First-principles data

Q: What does DD-RSH-CAM give for interstitial H in InGa3N4 (P3m1)?
A: The (0/1+) thermodynamic transition level above the valence band edge is 2.07 eV and the (0/1+) thermodynamic transition level below the conduction band edge is 0.02 eV.

Task: estimate the DFT-HSE06 result for a P dopant on a N site in monoclinic C18H18Br2N2 (P21/c, No. 14).
Answer: (0/2+) thermodynamic transition level above the valence band edge 0.28 eV and (0/2+) thermodynamic transition level below the conduction band edge 3.87 eV

Task: estimate the r2SCAN with HSE06 band edges result for interstitial O in monoclinic barium orthogermanate (P21/c, No. 14).
Answer: (1+/2+) thermodynamic transition level above the valence band edge 0.62 eV, (1+/2+) thermodynamic transition level below the conduction band edge 5.20 eV, (0/1+) thermodynamic transition level above the valence band edge 1.10 eV, (0/1+) thermodynamic transition level below the conduction band edge 4.73 eV, (1-/0) thermodynamic transition level above the valence band edge 2.49 eV and (1-/0) thermodynamic transition level below the conduction band edge 3.33 eV

Q: What does DFT-HSE06 give for interstitial N in tetragonal aluminum nitride (P42/mnm, No. 136)?
A: The (3-/1-) thermodynamic transition level above the valence band edge is 4.72 eV and the (3-/1-) thermodynamic transition level below the conduction band edge is 0.49 eV.

Task: estimate the r2SCAN with HSE06 band edges result for interstitial H in cubic PtNa2H6 (Fm-3m, No. 225).
Answer: (0/1+) thermodynamic transition level above the valence band edge 3.15 eV, (0/1+) thermodynamic transition level below the conduction band edge 1.46 eV, (1-/0) thermodynamic transition level above the valence band edge 3.80 eV and (1-/0) thermodynamic transition level below the conduction band edge 0.81 eV

Task: estimate the r2SCAN+rVV10 with HSE06 band edges result for a Ga vacancy defect in tetragonal AlGa2Sb3 (I-4m2, No. 119).
Answer: (1-/0) thermodynamic transition level above the valence band edge 0.02 eV, (1-/0) thermodynamic transition level below the conduction band edge 1.16 eV, (2-/1-) thermodynamic transition level above the valence band edge 0.39 eV, (2-/1-) thermodynamic transition level below the conduction band edge 0.79 eV, (3-/2-) thermodynamic transition level above the valence band edge 0.67 eV and (3-/2-) thermodynamic transition level below the conduction band edge 0.51 eV

Q: What does DD-RSH-CAM give for a N dopant on an O site in tetragonal Li3NaSiO4 (I41/a, No. 88) (16f (0.05, 0.42, 0.7))?
A: The (0/1+) thermodynamic transition level above the valence band edge is 3.58 eV, the (0/1+) thermodynamic transition level below the conduction band edge is 5.65 eV, the (1-/0) thermodynamic transition level above the valence band edge is 5.27 eV and the (1-/0) thermodynamic transition level below the conduction band edge is 3.96 eV.

Q: What does DFT-r2SCAN give for a F dopant on a N site paired with a Be dopant on a Ga site in α-gallium(III) nitride?
A: The (1-/1+) thermodynamic transition level above the valence band edge is 2.47 eV.

Q: What does DFT-HSE06 give for a N dopant on an O site in triclinic NaPrSe2O8 (P-1, No. 2) (crystallographic site 2i, (x, y, z) = (0.27, 0.8, 0.98)) (remark: further charges may be stable; 4f levels left out)?
A: The (1-/0) thermodynamic transition level above the valence band edge is 3.68 eV and the (1-/0) thermodynamic transition level below the conduction band edge is 2.10 eV.

Task: estimate the DFT-HSE06 result for a Si dopant on an Al site in monoclinic Al2Ca3P4 (C2/c, No. 15) (remark: further charges may be stable).
Answer: (1-/1+) thermodynamic transition level above the valence band edge 1.86 eV and (1-/1+) thermodynamic transition level below the conduction band edge 0.07 eV

Task: estimate the r2SCAN+rVV10 with HSE06 band edges result for a Ti dopant on a Nb site in orthorhombic NbAg3Se2S2 (Cmm2, No. 35).
Answer: (1-/0) thermodynamic transition level above the valence band edge 0.29 eV and (1-/0) thermodynamic transition level below the conduction band edge 1.99 eV

Task: estimate the DFT-HSE06 result for a La vacancy defect in orthorhombic LaTlGeSe4 (Pbca, No. 61).
Answer: (3-/1-) thermodynamic transition level above the valence band edge 1.02 eV and (3-/1-) thermodynamic transition level below the conduction band edge 0.97 eV

Q: What does r2SCAN with HSE06 band edges give for a Ti vacancy defect in trigonal SnTi2O6 (P-31m, No. 162) (remark: further charges may be stable)?
A: The (4-/2-) thermodynamic transition level above the valence band edge is 1.64 eV and the (4-/2-) thermodynamic transition level below the conduction band edge is 1.84 eV.

Q: What does DD-RSH-CAM give for N vacancy in Zr3O3N2 (Cmcm)?
A: The (2+/3+) thermodynamic transition level above the valence band edge is 2.09 eV and the (2+/3+) thermodynamic transition level below the conduction band edge is 2.72 eV.

Task: estimate the DD-RSH-CAM result for Li on Zn's site in Mg2ZnO3 (P-3m1) (remark: further charges may be stable).
Answer: (1-/1+) thermodynamic transition level above the valence band edge 1.24 eV and (1-/1+) thermodynamic transition level below the conduction band edge 5.47 eV

Task: estimate the DFT-HSE06 result for a Na vacancy defect in monoclinic MgNa4TeO6 (C2, No. 5) (at (0, 0, 0), Wyckoff 2a) (remark: further charges may be stable).
Answer: (1-/0) thermodynamic transition level above the valence band edge 0.94 eV and (1-/0) thermodynamic transition level below the conduction band edge 3.66 eV

Task: estimate the PBE0 result for F on O's site next to a vacancy of Hf in HfO2 (Pca21) (remark: F_O–v_Hf(+1) can rearrange into a lower defect; the host may rearrange around F_O–v_Hf(+1); the host may rearrange around F_O–v_Hf(0); F_O–v_Hf can rearrange into a lower defect).
Answer: (0/1+) thermodynamic transition level above the valence band edge 1.54 eV

Q: What does DFT-HSE06 give for a Pr vacancy defect in cuspidine-type Ga2Pr4O9 (crystallographic site 4e, x/a = 0.17, y/b = 0.62, z/c = 0.57) (remark: further charges may be stable; 4f levels left out)?
A: The (1+/2+) thermodynamic transition level above the valence band edge is 1.21 eV, the (1+/2+) thermodynamic transition level below the conduction band edge is 3.94 eV, the (0/1+) thermodynamic transition level above the valence band edge is 1.50 eV, the (0/1+) thermodynamic transition level below the conduction band edge is 3.66 eV, the (3-/0) thermodynamic transition level above the valence band edge is 1.82 eV and the (3-/0) thermodynamic transition level below the conduction band edge is 3.33 eV.

Q: What does DFT-r2SCAN give for interstitial H paired with an Al dopant on a Zn site in monoclinic IGZO (P2/m, No. 10) (ordered alloy) (remark: at or just beyond a band edge in HSE06)?
A: The (0/2+) thermodynamic transition level above the valence band edge is 2.10 eV.

Q: What does DFT-HSE06 give for an Al dopant on a Ti site in monoclinic bismuth pyrotitanate (C2/m, No. 12)?
A: The (1-/1+) thermodynamic transition level above the valence band edge is 0.85 eV and the (1-/1+) thermodynamic transition level below the conduction band edge is 3.00 eV.

Task: estimate the r2SCAN with HSE06 band edges result for a Sc vacancy defect in rhombohedral ScInB2O6 (R-3, No. 148).
Answer: (3-/2-) thermodynamic transition level above the valence band edge 2.69 eV and (3-/2-) thermodynamic transition level below the conduction band edge 3.28 eV

Task: estimate the DFT-HSE06 result for interstitial H paired with a Si dopant on an Y site in cubic yttria.
Answer: (0/2+) thermodynamic transition level above the valence band edge 3.56 eV and (0/2+) thermodynamic transition level below the conduction band edge 2.10 eV

Q: What does DD-RSH-CAM give for interstitial H in monoclinic ordered Mg0.8Zn0.2O (C2/m, No. 12)?
A: The (1-/1+) thermodynamic transition level above the valence band edge is 5.71 eV and the (1-/1+) thermodynamic transition level below the conduction band edge is 1.59 eV.

Task: estimate the DD-RSH-CAM result for a F vacancy defect in orthorhombic trilithium hexafluoroaluminate (at (0.03, 0.1, 0.64), Wyckoff 4a).
Answer: (0/1+) thermodynamic transition level above the valence band edge 11.16 eV, (0/1+) thermodynamic transition level below the conduction band edge 4.40 eV, (1-/0) thermodynamic transition level above the valence band edge 11.84 eV and (1-/0) thermodynamic transition level below the conduction band edge 3.72 eV

Q: What does r2SCAN with HSE06 band edges give for N on O's site in BaZr(BO3)2 (R-3)?
A: The (0/1+) thermodynamic transition level above the valence band edge is 1.17 eV, the (0/1+) thermodynamic transition level below the conduction band edge is 4.89 eV, the (1-/0) thermodynamic transition level above the valence band edge is 2.46 eV and the (1-/0) thermodynamic transition level below the conduction band edge is 3.60 eV.

Q: What does DFT-HSE06 give for a N dopant on a Se site in monoclinic InAgSeS (Cc, No. 9)?
A: The (1-/0) thermodynamic transition level above the valence band edge is 0.36 eV and the (1-/0) thermodynamic transition level below the conduction band edge is 0.86 eV.

Task: estimate the DFT-HSE06 result for a Be vacancy defect in tetragonal BeZnSi2N4 (I-4, No. 82).
Answer: (2-/1-) thermodynamic transition level above the valence band edge 1.75 eV and (2-/1-) thermodynamic transition level below the conduction band edge 3.04 eV

Q: What does DFT-HSE06 give for a N dopant on a S site in cubic ordered Cd0.25Zn0.75S (P-43m, No. 215)?
A: The (0/2+) thermodynamic transition level above the valence band edge is 0.16 eV, the (0/2+) thermodynamic transition level below the conduction band edge is 2.78 eV, the (1-/0) thermodynamic transition level above the valence band edge is 0.51 eV and the (1-/0) thermodynamic transition level below the conduction band edge is 2.43 eV.

Task: estimate the DD-RSH-CAM result for an In-on-S antisite defect in spinel magnesium indium sulfide.
Answer: (1+/3+) thermodynamic transition level above the valence band edge 2.53 eV, (1+/3+) thermodynamic transition level below the conduction band edge 0.80 eV, (1-/1+) thermodynamic transition level above the valence band edge 2.68 eV, (1-/1+) thermodynamic transition level below the conduction band edge 0.65 eV, (2-/1-) thermodynamic transition level above the valence band edge 3.04 eV and (2-/1-) thermodynamic transition level below the conduction band edge 0.29 eV

Q: What does r2SCAN with HSE06 band edges give for an O dopant on a Sb site in orthorhombic AgCaSb (Pnma, No. 62)?
A: The (1-/0) thermodynamic transition level above the valence band edge is 0.01 eV and the (1-/0) thermodynamic transition level below the conduction band edge is 0.41 eV.

Q: What does DFT-r2SCAN give for a N dopant on an O site paired with an Al dopant on a Sc site in cubic scandia?
A: The (0/2+) thermodynamic transition level above the valence band edge is 1.24 eV and the (1-/0) thermodynamic transition level above the valence band edge is 1.72 eV.

Q: What does DFT-HSE06 give for an Al vacancy defect in monoclinic AlInTe3 (Cc, No. 9)?
A: The (3-/2-) thermodynamic transition level above the valence band edge is 1.36 eV and the (3-/2-) thermodynamic transition level below the conduction band edge is 0.25 eV.